formula	space group	case	functional	remark	result
polar orthorhombic HfO2 (space group 29) with a cation-site Ce fraction of 6.25%	-	(001) film at +1% biaxial strain, one quasi-random Hf30Ce2O64 cell, single domain, axis 1 the long one and 3 along the polarization as counted from fluorite	GGA-PBEsol	not checked against measurements	elastic stiffness constant C11 328 GPa; elastic stiffness constant C22 379 GPa; elastic stiffness constant C33 363 GPa; elastic stiffness constant C23 123 GPa; elastic stiffness constant C13 101 GPa; elastic stiffness constant C12 123 GPa
clean Ru(0001)	-	bis(ethylcyclopentadienyl)ruthenium adsorbed on a full inhibitor layer of 1,2-ethanedithiol (bound by ethanedithiol → C2H5S2* + ½ H2; 3.2 per nm²), 1.57 nm² cell, gas at 10 Pa	transition-state theory on rev-vdW-DF2//r²SCAN+rVV10	not checked against measurements; with estimated vibrations	log10 θeq of the intact molecule at 250 °C, neglecting reactions -8.8
amorphous SiO2 with 4.1 OH per nm²	-	reaction [C2H2O2]H* + RuO4 → [C2H2O2]ORuO2(OH)* at a full inhibitor layer of acetic acid (bound by AcOH + OH* → C2H3O2* + H2O; 3.4 per nm²), 1.45 nm² cell	optB88-vdW//r²SCAN+rVV10	not checked against measurements; one patch of a glass that a learned potential made; the slab has a lower form	ETS relative to the separated reactants 0.81 eV; transition-state energy relative to the adsorbed state 1.44 eV; reaction energy to the adsorbed products, relative to the separated reactants -0.91 eV
Tc + La system (two neutral atoms in free space)	-	lowest electronic state found, head-on collision, by centre-of-mass energy	scalar-relativistic r²SCAN	not checked against measurements	distance of closest approach at 300 eV 0.965 Å; distance of closest approach at 1000 eV 0.713 Å; distance of closest approach at 3000 eV 0.516 Å
Si(100)-(2×1):NH2,H (one pair per dimer, NH2 confined to one side of the dimer row)	-	reaction Si-H* + SiMe3(NMe2) → Si-SiMe3* + HNMe2 (SiMe3(NMe2) = (dimethylamino)trimethylsilane), 1.18 nm² cell	optB88-vdW//r²SCAN+rVV10	r2SCAN+rVV10 missed its lab check on barriers; a higher saddle may lie on the way; the saddle covers only part of the step	transition-state energy relative to the adsorbed state 1.37 eV; ETS relative to the separated reactants 0.68 eV
InGaZnO4	P2/m	Cr migration by the interstitial mechanism, with its cations ordered, path: the lowest for long-range travel along one line, charge +3	r²SCAN	depends on the cell's size; a rival form or path lies close; not checked against measurements	migration volume (positive if pressure raises the barrier) -1.5 Å^3
gaseous ZnH(hmds)	-	name: (bis(trimethylsilyl)amido)hydridozinc	binary-encounter-Bethe (BEB) theory on Hartree-Fock orbitals with an ωB97M-V threshold	not checked against measurements	electron-impact TICS at 10 eV 0.248 Å²; electron-impact TICS at 12 eV 0.796 Å²; electron-impact TICS at 15 eV 3.11 Å²; electron-impact TICS at 20 eV 9.70 Å²; electron-impact TICS at 30 eV 19.0 Å²; electron-impact TICS at 50 eV 26.6 Å²
elementary step Al(CH3)2* + ScCl3* → Al(CH3)2Cl* + ScCl2* on Al/Sc-terminated Al3Sc(111)	-	-	rev-vdW-DF2	this method puts whole depositions too far uphill	energy change of the surface reaction, each species adsorbed on its own 0.81 eV
amorphous Si3N4 with 4.3×10¹⁴ cm⁻² NH2 and 4.3×10¹⁴ cm⁻² NH	-	bis(tert-butylimido)bis(dimethylamido)molybdenum adsorbed on a full inhibitor layer of butanal (bound by butanal → C4H8O*; 0.9 per nm²), 1.16 nm² cell, gas at 10 Pa	transition-state theory on HSE06-D3(BJ)//r²SCAN+rVV10	not checked against measurements; crowded by its periodic images; one patch of a glass that a learned potential made; the slab has a lower form; with estimated vibrations	log10 θeq of the intact molecule at 250 °C, neglecting reactions -3.9
GaN (wurtzite), Mg content 25% and Nb content 12.5% of cation sites	-	stress-free, one quasi-random Ga30Mg12Nb6N48 cell, single domain	HSE	not checked against measurements	piezoelectric tensor component e33 1.17 C m⁻²; piezoelectric tensor component e31 -0.37 C m⁻²; piezoelectric tensor component e15 -0.22 C m⁻²; e31,f -0.82 C m⁻²
reaction cod* → cyclo[CCH2CH2CHCHCH2CH2CH]* + H* on Rh(211)	-	cod: 1,5-cyclooctadiene	rev-vdW-DF2	not checked against measurements	energy change of the surface reaction, each species adsorbed on its own -0.22 eV
baddeleyite-type HfO2	-	N_O–Si_Hf pair, charge +2, spin 1/2, on the O site with 3 Hf at a mean 2.08 Å, about C1 symmetry, nucleus: O with 3 Hf at 2.04 to 2.12 Å, 2.61 Å from the atom with the most spin	HSE	-	isotropic hyperfine parameter a for ¹⁷O -14.9 MHz; ¹⁷O dipolar hyperfine coupling T (A∥ = a_iso + 2T) -3.68 MHz; ¹⁷O nuclear quadrupole coupling e²Qq/h -0.83 MHz; electric field gradient asymmetry parameter 0.71; Voronoi spin population of the atom 0.023 electrons; site-projected net spin of s character (PAW sphere) 0.002 electrons
vacuum-separated Hf0.5Zr0.5O2 (100) slab containing 6 cation layers and constructed from the monoclinic structure (space group P21/c)	-	Hf and Zr in alternate planes, at +3% biaxial strain, bare	r²SCAN+rVV10	not checked against measurements	in-plane normal stress of the equally strained bulk along the 5.37 Å lattice vector (positive in tension) 12.17 GPa; in-plane normal stress of the equally strained bulk transverse to the 5.37 Å lattice vector (positive in tension) 9.97 GPa; σ12 magnitude for bulk material strained to match the film (axis 1 along the 5.37 Å cell edge, axis 2 in-plane) 0.01 GPa; longitudinal surface stress along the 5.37 Å edge of the surface cell (negative if compressive) -0.66 N/m; τ⊥ (surface stress normal to the 5.37 Å cell edge, tension positive) -0.13 N/m; magnitude of the surface shear stress along the 5.37 Å cell edge 0.00 N/m
gas-phase dissociation SnH2(NMe2) → SnH(NMe2) + H	-	-	B2GP-PLYP-D3(BJ)//ωB97X-D3(BJ)	not checked against measurements	0 K bond dissociation energy 1.34 eV
SiF3I adsorbed on Si-terminated PtSi(011) (axes b < a < c)	-	-	detailed balance with unit sticking on optB88-vdW//rev-vdW-DF2	the same calculation in rev-vdW-DF2 missed its lab check on binding energies	log10 of the desorption rate constant in s⁻¹ at 200 °C 12.1; log10 of the desorption rate constant in s⁻¹ at 300 °C 12.7; log10 of the desorption rate constant in s⁻¹ at 400 °C 13.1
gas-phase reaction AuMe3(PH3) → AuMe3 + PH3	-	-	ωB97M-V//PBE0-D3(BJ)	this method missed its lab check	bond dissociation enthalpy, ΔH_298 115.5 kJ mol⁻¹; Gibbs free energy of reaction at 298 K and 1 bar 71 kJ mol⁻¹; Gibbs free energy of reaction at 500 K and 1 bar 40 kJ mol⁻¹; Gibbs free energy of reaction at 700 K and 1 bar 10 kJ mol⁻¹
rock salt MgO	-	Na_Mg–V_O pair, in its lowest form at each charge	HSE	not checked against measurements	relaxation volume ΔV_rel of the 0 charge state 6.2 Å^3
In-Ga-Zn oxide (amorphous, 3:1:1 metal atomic ratio)	-	O atom (bonded to 2 In, 1 Ga and 1 Zn; 2.85 Å from the defect) (the lower in coupling of 2 such) at an O vacancy holding one H (charge -1; as H on metal; the missing O was bonded to 3 In; nearest metals In at 1.8 Å, In at 1.9 Å, In at 2.1 Å, Ga at 3.5 Å and In at 3.7 Å)	HSE06 on r²SCAN geometries	such values missed their lab check; a learned potential made the glass; it may ionize in a larger cell; metals trap two of the electrons, and in HSE06 such forms are almost never as stable as charge +1	¹⁷O quadrupolar coupling constant C_Q -2.32 MHz
Cu3Au-type Ir3Ti	-	r2SCAN structure	LAK + Boltzmann transport with a constant mean free path	the same calculation in r2SCAN missed its lab check	low-field ordinary Hall constant at 295 K (positive if hole-like) 1.85 ×10⁻¹⁰ m³/C
clean TiN(100)	-	reaction MoF6 → MoF5* + F* at a full inhibitor layer of butylphosphonic acid (bound by BuPO3H2 → PC4H10O3* + ½ H2; 5.6 per nm²), 1.78 nm² cell, gas at 10 Pa	transition-state theory on rev-vdW-DF2//r²SCAN+rVV10	not checked against measurements; from a constrained structure, not a true saddle; its electronic state is in doubt; the adsorbed precursor is ionized, so this holds only at about one per cell; the final products' energy is unknown; with estimated vibrations	log10 of the site-normalised net rate (s⁻¹) at 250 °C, parallel reactions not considered -57.6; log10 of the site-normalised net rate (s⁻¹) at 400 °C, parallel reactions not considered -44.9; log10 of the site-normalised net rate (s⁻¹) at 550 °C, parallel reactions not considered -36.8
In-Ga-Zn oxide (amorphous, 3:1:2 metal atomic ratio)	-	O atom (bonded to 2 In and 1 Ga; 3.46 Å from the defect) at an O vacancy (charge 0; the missing O was bonded to 2 In and 1 Ga; nearest metals In at 1.7 Å, In at 2.3 Å, Ga at 2.4 Å, Ga at 3.1 Å and Zn at 3.5 Å)	LAK on r²SCAN geometries	such values missed their lab check; a learned potential made the glass; it may ionize in a larger cell	¹⁷O quadrupolar coupling constant C_Q 5.93 MHz
polar orthorhombic (Pca21) Hf0.5Zr0.5O2 with La on 12.5% of the cation sites and compensating vacancies on 3.12% of the O sites	-	(111) film at 0% biaxial strain, one quasi-random Hf14Zr14La4O62 cell, single domain, axis 1 the long one and 3 along the polarization as counted from fluorite	r²SCAN	not checked against measurements	elastic stiffness constant C44 67 GPa; elastic stiffness constant C55 56 GPa; elastic stiffness constant C66 76 GPa
As2Se3	C2/m, no. 12	Si_Se center, on the 4i site with 3 As neighbours at a mean 2.64 Å	HSE	-	distance between Si and its nearest neighbor Se in the 0 charge state 2.35 Å; off-center displacement of Si (charge state 0) 0.91 Å; distance between Si and its nearest neighbor As in the -2 charge state 2.40 Å; off-center displacement of Si (charge state -2) 0.18 Å
gas-phase DEA reaction MnF3 + e⁻ → MnF2⁻ + F	-	-	ωB97M-V//ωB97X-D3(BJ)	not checked against measurements	thermochemical threshold at 0 K 1.91 eV
the reaction SiCl2N(C(CH3)(NCH(CH3)2))(CH(CH3)2)* → iPr-amd* + SiCl2* on Co/Si-terminated CoSi2(110)	-	iPr-amd: N,N'-diisopropylacetamidinate	rev-vdW-DF2	not checked against measurements	energy change of the surface reaction, each species adsorbed on its own -0.36 eV
perovskite cell of 8 SrTiO3 units with 4 of its strontium atoms replaced by barium	-	one quasi-random cell, (001) film at +3% biaxial strain, space group Ama2	r²SCAN+rVV10	not checked against measurements; for one orientation of the dopants	effective coordination number of Ba 11.7; largest Ba displacement magnitude u_max from ideal positions 0.14 Å; mean Ti–X distance (X = bonded atom) 1.926 Å; d_min of Ti bonds 1.839 Å; effective coordination number of Ti 4.9; largest Ti displacement magnitude u_max from ideal positions 0.27 Å
hydroxylated monoclinic ZrO2(-111), with 4.5 bridging OH per nm²	-	reaction O-H* + TiCl4 → O-TiCl3* + HCl (first ligand exchange), 1.33 nm² cell	ωB97M-V//r²SCAN+rVV10	not checked against measurements	adsorption energy of the reactant before it reacts (negative values mean binding) -3.03 eV; overall reaction energy, from separated reactants to separated products -2.17 eV; product-complex energy relative to the separated reactants (products adsorbed, not yet desorbed) -2.56 eV; desorption energy of the gaseous product 0.39 eV
aqueous oxidation of the Si-Si bond of SiH2(OH)-Si(GeH3)3 (a cluster model of SiGe) by peracetic acid	-	3 further explicit waters, etchant at 1 mol/L, an alternative to the lowest path found, multistep oxidation	ωB97M-V/SMD//B3LYP-D4	this method missed its lab check	Δ‡G at 25 °C (greatest increase from the reactants or any preceding local minimum) 84.3 kJ mol⁻¹
O adatom on the Mo(110) surface with an initial O areal density of 11.4 nm⁻²	-	1.75 nm² cell	rev-vdW-DF2	the layer rearranges into a lower form than its reference	minimum adsorbate–surface O–Mo distance 1.98 Å
non-defect In-O bond near the interface of a-InGaZnO4 covered by a-Al2O3	-	2.0 Å into the amorphous InGaZnO4 from interface 1, total charge 0, reaction: In-O + NH3 → In-NH2 + H-O	r²SCAN	one path at one site in one model; the bonds that change differ from those named; an end point may not be fully relaxed; more than one step, with one saddle converged; the path dips below its end; not checked against measurements	reverse barrier 0.64 eV
complex of Fe_Mo and a nearby H adatom in unsupported monolayer 2H-MoS2	-	-	r²SCAN+rVV10	such values missed their lab check	(2+/+) CTL above the VBM -0.74 eV; (2+/+) CTL below the CBM 2.50 eV; (+2/+1) transition level referenced to vacuum -6.90 eV; (+/0) CTL above the VBM 0.38 eV; donor ionization energy (+/0) 1.39 eV; (+1/0) transition level referenced to vacuum -5.78 eV
hydroxylated (0001) surface of α-Al2O3 with a bridging OH density of 15.3 nm⁻²	-	C atom (in C2H5Zn; bonded to 3 H and C) of the adsorbed product of the step O-H* + ZnEt2 → O-ZnEt* + C2H6, coverage 0.73 per nm²	r²SCAN ΔSCF on r²SCAN+rVV10 geometries	not checked against measurements; the product may have lower forms	core-level C 1s binding-energy shift (relative to C bonded to 3 H and C in gaseous ZnEt2) -1.38 eV; initial-state part of the C 1s shift (relative to C bonded to 3 H and C in gaseous ZnEt2) -0.55 eV; final-state (screening) part of the C 1s shift (relative to C bonded to 3 H and C in gaseous ZnEt2) -0.83 eV